Calculated properties

Calculations on BSF7 [F23] with a learned potential, harmonic, on a structure that the potential relaxed and DFT didn't yield a lowest Γ-point optical phonon frequency from a machine-learned potential (negative if imaginary) of -18 cm^-1, a ML-potential frequency of the top Gamma-point phonon excluding the LO shift of 1308 cm^-1, a lowest phonon frequency at cell-doubling wavevectors from a machine-learning potential (negative if imaginary) of -18 cm^-1, an imaginary soft-mode frequency from an ML potential (most negative value, 0 if none) of -18 cm^-1 and a maximum phonon frequency (machine-learning potential) of 1308 cm^-1.

Calculations on LiCa4InAs4 [P21] with a learned potential, harmonic, on a structure that the potential relaxed and DFT didn't yield a lowest Γ-point optical phonon frequency from a machine-learned potential (negative if imaginary) of 70 cm^-1, a ML-potential frequency of the top Gamma-point phonon excluding the LO shift of 405 cm^-1, a lowest phonon frequency at cell-doubling wavevectors from a machine-learning potential (negative if imaginary) of 37 cm^-1, an imaginary soft-mode frequency from an ML potential (most negative value, 0 if none) of 0 cm^-1, a maximum phonon frequency (machine-learning potential) of 410 cm^-1 and a MLIP-predicted mean phonon wavenumber of 170 cm^-1.

Calculations on LiCr(TeO3)2 [P3] with a learned potential, harmonic, on a structure that the potential relaxed and DFT didn't yield a lowest Γ-point optical phonon frequency from a machine-learned potential (negative if imaginary) of 104 cm^-1, a ML-potential frequency of the top Gamma-point phonon excluding the LO shift of 862 cm^-1, a lowest phonon frequency at cell-doubling wavevectors from a machine-learning potential (negative if imaginary) of 39 cm^-1, an imaginary soft-mode frequency from an ML potential (most negative value, 0 if none) of 0 cm^-1, a maximum phonon frequency (machine-learning potential) of 889 cm^-1 and a MLIP-predicted mean phonon wavenumber of 368 cm^-1.

With a learned potential, harmonic, on a structure that the potential relaxed and DFT didn't, we obtain for Hf4B2BiS [P-6m2] a lowest Γ-point optical phonon frequency from a machine-learned potential (negative if imaginary) of 62 cm^-1, a ML-potential frequency of the top Gamma-point phonon excluding the LO shift of 573 cm^-1, a lowest phonon frequency at cell-doubling wavevectors from a machine-learning potential (negative if imaginary) of 35 cm^-1, an imaginary soft-mode frequency from an ML potential (most negative value, 0 if none) of 0 cm^-1, a maximum phonon frequency (machine-learning potential) of 631 cm^-1 and a MLIP-predicted mean phonon wavenumber of 256 cm^-1.